First-principles data

* W3Ru2 in R-3m: r²SCAN volume 15.2 Å³/atom
* BaPd₂Sb₂ in #139, +1.2% uniaxial strain parallel to [100]: PET-MAD-S 1.6 (machine-learned potential) volume 25.0 Å³/atom